Calculated properties

[RPBE//r2SCAN+rVV10] otherwise clean Ge0.875Sn0.125(001)-(2×1) coherently strained to Ge (−1.9% strain), reaction H* + H* → H2(g) (recombinative desorption) at neighbouring atoms of two dimers in one row (Ge-H and Ge-H), A = 2.56 nm² per surface cell (remark: not checked against measurements; a state with two lone dangling bonds may have a lower, spin-polarized form; one random arrangement of the alloy): reaction energy to the separated products = 0.54 eV, reaction energy to the adsorbed products, before desorption = 0.57 eV, energy of desorption of the gaseous product = -0.03 eV
[binary-encounter-Bethe (BEB) theory on Hartree-Fock orbitals with an ωB97M-V threshold] gaseous GaCl2(OtBu), name: (tert-butoxo)dichlorogallium (remark: not checked against measurements): peak electron-impact TICS = 20.1 Å², E(σ_max) for electron-impact ionization = 78 eV
[r2SCAN+rVV10] 6-cation-layer free-standing (10-10) slab of hexagonal wurtzite AlN (P63mc), 2×1 supercell, 2 HCl adsorbed on each surface per 31 Å² cell (remark: not checked against measurements): expansion (+) or contraction (−) of the 1–2 cation layer spacing relative to bulk (numbering starts at the outermost layer, both faces averaged) = 0.3 %, expansion (+) or contraction (−) of the 2–3 cation layer spacing relative to bulk (numbering starts at the outermost layer, both faces averaged) = 0.0 %, expansion (+) or contraction (−) of the 3–4 cation layer spacing relative to bulk (numbering starts at the outermost layer, both faces averaged) = 0.0 %
[r2SCAN+rVV10] pseudomorphic Ag/Pd(100), 2-ML overlayer (remark: the slab's magnetism may be an artefact): E_vac − EF = 4.40 eV, minimum interatomic distance between the first monolayer and substrate Pd = 2.83 angstrom, average Bader charge of the first-layer atoms = 0.09 e, size of the outermost atomic layer's Hirshfeld spin moment, per atom = 0.00 Bohr magnetons, first moment of the top layer's d-projected DOS relative to EF = -4.43 eV
[r²SCAN] amorphous In-Ga-Zn oxide (In:Ga:Zn = 2:1:2), O atom (bonded to 1 In, 1 Ga and 2 Zn; 3.39 Å from the defect) at an O vacancy holding two H (charge +2; as one H on metal and a hydroxyl; the missing O was bonded to 2 In, 1 Ga and 1 Zn; nearest metals Zn at 1.9 Å, In at 2.2 Å, Ga at 2.4 Å, In at 2.6 Å and Zn at 3.2 Å) (remark: such values missed their lab check; a learned potential made the glass): C_Q (e²qQ/h) of ¹⁷O = 3.24 MHz, quadrupole asymmetry parameter η = 0.60
[ωB97M-V//ωB97X-D3(BJ)] gaseous dmap, name: 1-dimethylamino-2-propoxyl radical: EA_adiab = 1.80 eV
[scalar-relativistic ωB97M-V] Ba + Os system (two neutral atoms in free space), pair energy minus the sum of the isolated-atom energies, lowest state found (remark: not checked against measurements): E_int at R = 0.9 Å = 521.4 eV, E_int at R = 1 Å = 326.4 eV, E_int at R = 1.1 Å = 204.5 eV
[r²SCAN] P substituting for Si at the coincidence interface of tetragonal MoSi2(110) with Si-terminated 3C-SiC(111), lowest-energy site, one solute atom per 0.71 nm², 4:9 surface unit cell match, twist angle 0.1°, SiC strain -2% and -2.3% (remark: an idealized interface, with no sites tried inside the SiC): r_min(P–Si) measured from the solute = 2.26 angstrom, r_min(P–Mo) measured from the solute = 2.56 angstrom, Bader charge of solute P = -1.05 e, Hirshfeld-projected local moment on the P impurity atom = 0.00 Bohr magnetons, Voronoi atomic volume of segregated P = 14.4 Å³
[PBEsol ΔSCF on r2SCAN+rVV10 geometries] pristine (-111) facet of m-HfO2, S atom (in SH; bonded to H, and to Hf of the surface) of reacted H2S (split into SH (on Hf) and H (on O)), coverage 0.76 × 10¹⁴ cm⁻² (remark: not checked against measurements; other products may be lower): S 2p3/2 BE shift from S with 2 bonded H neighbors in H2S vapor = -3.35 eV
[r2SCAN+rVV10//rev-vdW-DF2] dissociation of Ta(NH2)Br2* into Ta(NH2)Br* and Br* on N-terminated ε-TaN(10-11) (remark: this method puts whole depositions too far uphill): ΔEr (each adsorbed species calculated separately) = -0.61 eV
[PBEsol ΔSCF on r2SCAN+rVV10 geometries] pristine iridium (111) substrate, C atom (bonded to 3 H and Pt; C-Pt 2.05 Å) of intact adsorbed Pt(MeCp)Me3, coverage 0.98 × 10¹⁴ cm⁻² (remark: its lab check passed, but had no case like this; a charge-transfer final state, so the main line may lie higher): carbon 1s electron binding energy below the Fermi level after calibration against a single experimental peak = 284.05 eV
[HSE06 on r2SCAN+rVV10 geometries] Pca2_1 ZrO2 (101) slab in vacuum (8 cation layers), ε_biaxial = -3%, bare slab, polar axis ∥ [001], +/− faces defined by as-cut P (remark: not checked against measurements; the film left that phase as it relaxed, and what it became depends on the search; the k-mesh can miss a band edge): ionization potential of the positively poled surface = 6.80 eV, ionisation energy I of the surface with negative bound charge = 6.80 eV, electron affinity of the positive polar surface = 2.31 eV, P− surface electron affinity = 2.31 eV, calculated energy band gap (counting any surface states) = 4.48 eV
[r²SCAN] LaMg2Pd (Cmcm), relaxed using the r2SCAN functional, a the shortest axis and b the longest: average carrier speed at the Fermi level = 4.51 ×10⁵ m/s
[HSE06-D3(BJ)//r2SCAN+rVV10] H-passivated Si0.5Ge0.5(001)-2×1, except at the reaction site, pseudomorphic to Si with −2.0% in-plane strain, reaction SiHCl3(g) → SiHCl2* + Cl* (dissociative adsorption) at the two atoms of one dimer (bare Si and bare Si), A = 2.36 nm² per surface cell (remark: not checked against measurements; one random arrangement of the alloy): energy of adsorption before reaction, with negative values for bound states = -0.60 eV, E_rxn (product vs. separated reactants) = -2.64 eV
[LAK + a wind-force scattering model] Nb (Im-3m), Sb solute–vacancy exchange jump into a neighboring Nb site, jump vector (0.5, 0.5, 0.5) in fractional coordinates, jump length 2.86 Å (remark: the same calculation in r2SCAN missed its lab check; its sign is often wrong in transition metals): wind effective charge–resistivity product K for current along the hop direction (negative if the atom is pushed with the electrons) = 95 micro-ohm cm
[B2GP-PLYP-D3(BJ)//ωB97X-D3(BJ)] gas-phase dissociative electron attachment e⁻ + TiCp2Me2 → TiCp2Me + CH3⁻ (remark: not checked against measurements): reaction threshold energy from thermochemistry at 0 K = 2.01 eV
[LAK on r2SCAN geometries] amorphous InGaZnO4 of low density (5.53 g/cm³), H atom (of a hydroxyl; nearest O at 1.019 and 1.60 Å; its O has Ga at 1.87 Å (which has 4 O), In at 2.24 Å (6 O)) at interstitial H (charge -1; as a hydroxyl; nearest metals Ga at 2.2 Å, Zn at 2.4 Å, In at 2.7 Å, Ga at 2.8 Å and Zn at 2.9 Å) (remark: such values missed their lab check, which had only other elements; a learned potential made the glass; metals trap two of the electrons, and in HSE06 such forms are almost never as stable as charge +1; includes a lasting rearrangement of the glass): ²H quadrupole coupling C_Q (eQV_zz/h) = 0.153 MHz, quadrupole asymmetry parameter η = 0.17
[r²SCAN] amorphous In-Ga-Zn oxide (In:Ga:Zn = 1:1:2), O atom (bonded to 3 In and 1 Zn; 2.49 Å from the defect) at an O vacancy holding one H (charge -1; as H on metal; the missing O was bonded to 1 Ga and 2 Zn; nearest metals Zn at 1.6 Å, Zn at 1.9 Å, Ga at 2.0 Å, Zn at 2.9 Å and Ga at 3.3 Å) (remark: not checked against measurements; a learned potential made the glass; it may ionize in a larger cell; metals trap two of the electrons, and in HSE06 such forms are almost never as stable as charge +1; without the cell's charged background, about 0.2 eV higher per unit of positive charge; with the core hole its sign may differ): initial-state O 1s core-level shift (CLS) from the mean O binding energy in the defect-free film = -0.64 eV, O 1s BE shift (initial state only, same atom, defective minus pristine) = -0.15 eV
[HSE06] Sn adatom on free-standing monolayer SnSe (puckered) (remark: a charge is only barely stable): maximum stable charge state = 2 e, most negative stable charge state = -2 e
[ωB97M-V//ωB97X-D3(BJ)] gaseous FeH(CO)2, name: dicarbonylhydridoiron (remark: not checked against measurements; spin-contaminated): first VDE of the corresponding monoanion = 1.96 eV
[HSE06] wurtzite GaN (P63mc), point defect Zn(Ga), charge 0, spin 1/2, about Cs symmetry, nucleus: Ga with 4 N at 1.93 to 1.96 Å, 4.62 Å from the atom with the most spin, mean of 2 alike: nuclear quadrupole coupling constant (NQCC) of gallium-69 = -7.13 MHz, η = 0.42, spin-up minus spin-down electron count in the atom's Voronoi cell = 0.000 electrons, PAW-sphere s spin population of the atom = -0.001 electrons, d-projected spin magnetization within the atom's PAW sphere = 0.002 electrons
[RPBE] one Co adatom on Co(0001) with substitutional Sn at x = 0.25 in the first atomic layer (remark: the added element's arrangement is assumed): energy change upon incorporation by exchange with a surface atom = -1.053 eV
[r²SCAN] amorphous oxide with a metal composition of In:Ga:Zn = 4:2:3, Zn atom (bonded to 4 O; 3.76 Å from the defect) at interstitial H (charge +1; as a hydroxyl; nearest metals Ga at 2.4 Å, In at 2.7 Å, Ga at 2.8 Å, In at 2.8 Å and In at 2.8 Å) (remark: such values missed their lab check; a learned potential made the glass): C_Q(⁶⁷Zn) = -22.1 MHz, quadrupole asymmetry parameter η = 0.76
[PBEsol + Boltzmann transport with a constant mean free path] ZrSi2-type LuGe2, DFT-r2SCAN optimised structure, c0 < a0 < b0 (remark: the same calculation in r2SCAN missed its lab check; so anisotropic that a polycrystal's value can lie far from the mean): Hall carrier density at 295 K from the absolute value of the average Hall coefficient = 2.50 ×10²² cm⁻³, μ_Hall/ℓ (T = 295 K, MFP ℓ in nm) = 1.93 cm²/(V s)
[rev-vdW-DF2] the reaction MoOCl4* + B* → MoOCl3* + BCl* on Mo(110) precovered with 23.2 B per nm², 1.12 nm² cell (remark: this method missed its lab check on clean surfaces' barriers; the barrier may be too high, as the path starts above the reactants' lowest state; DFT didn't follow the whole path): reverse activation barrier from the separately adsorbed products = 2.79 eV
[r2SCAN+rVV10//rev-vdW-DF2] Mo(cyclo[CCHCHCHCHCH]) adsorbed on Mo/N-terminated β-Mo2N(001) (remark: the same calculation in rev-vdW-DF2 missed its lab check): reaction energy of formation from solid molybdenum, gaseous CH4 and gaseous H2 = 7.36 eV
[r²SCAN] Rh (Fm-3m), free-standing (110) nanofilm (thickness 0.67 nm), 5 layers of atoms, upper face decorated with ordered chlorine adatoms (9.8 nm⁻²), J ∥ [001], T = 300 K (remark: not checked against measurements; magnetic here, unlike the bulk, perhaps spuriously; functionals differ widely on its moments; the adsorbed atoms are so close that they probably repel and overlap): ballistic conductance normalised to width = 11.4 G₀/nm, Sharvin conductance per unit area = 1.31 ×10¹⁵ S/m², specific ballistic conductance (G/A) divided by its bulk value = 0.551, ratio of electrical conductivity to that of the bulk for a common constant relaxation time = 0.277, relative contribution of the majority spin channel to the total ballistic conductance = 53 %, G_bal/G_bal,clean along the same crystal direction = 0.843
[ωB97M-V/SMD//B3LYP-D4] cleavage of the Si–O bond in the Ga silicate model cluster Si(OH)3-OGa(OH)2(H2O) by aqueous HF, with 3 extra explicit water molecules and 1 M etchant, via an associative route (remark: this method missed its lab check; includes the metal's uptake of water; the metal may hold too few waters; forms with a further bridge, which can be much lower, were left out): electronic energy of the entrance-channel complex relative to the separated-reactant asymptote = -80.3 kJ/mol, electronic energy ΔE of the first TS (formation of the silicon-fluorine bond) with the isolated reactants as zero = -59.5 kJ/mol, electronic energy of the first intermediate (adduct) relative to the separated reactants = -64.1 kJ/mol, electronic energy of TS2 (2 H transfers) relative to the separated reactants = -30.8 kJ/mol, ΔEel(separated reactants → adduct IM2) = -78.1 kJ/mol, E_elec(TS3, Si–O cleavage) − ΣE_elec(isolated reactants) = -54.2 kJ/mol
[PBE0-D3(BJ)//ωB97X-D3(BJ)] gaseous IrMeF⁻, singlet, rearranged, anion of: fluoro(methyl)iridium (remark: a ground state's spin is unsure): triplet energy relative to the singlet (without ZPE) = 0.07 eV
[ωB97M-V/SMD//B3LYP-D4] H2PO4⁻-assisted Si–O hydrolysis step in the aqueous etching of SiO2 (modeled by the Si(OSiH3)2F-OSiH3 cluster), with 3 extra explicit water molecules and 1 M etchant, via an associative route (remark: this method missed its lab check): Gibbs free energy change at 25 °C on going from the separated reactants to transition state 4 (breaking of the Si-O bond) = 52.3 kJ/mol, ΔG of the product complex vs. separated reactants (25 °C) = 31.5 kJ/mol
[ωB97M-V//ωB97X-D3(BJ)] gaseous RhOI2, name: diiodooxorhodium (remark: not checked against measurements): vertical ionization potential = 9.37 eV, EA_adiab = 3.70 eV
[r2SCAN+rVV10] a shorted capacitor of tetragonal (P4mm) BaTiO3 (001) between Pd(001) electrodes, 16 cation planes thick, ending in TiO2 below and BaO above, fcc Pd strained to fit the film, abrupt single-domain model, polarized toward the top interface, reached by spontaneous reversal from the opposite polarity (remark: not checked against measurements): normal component of the zero-field polarisation for the structure at the film's mid-thickness = 35.4 μC/cm2, dielectric displacement at the film centre = 35.6 μC/cm2, out-of-plane strain εzz in the middle of the film (vs. bulk at the same in-plane lattice constants) = 0.1 %, average out-of-plane polar displacement of cations relative to anions in the bulk = 0.14 angstrom